According to HSE06@PBE, a (010) slab of tantalum(V) oxide (Ta2O5) (Cmmm, No. 65) (13.1-Å-thick slab) has an ionization potential of 6.87 eV.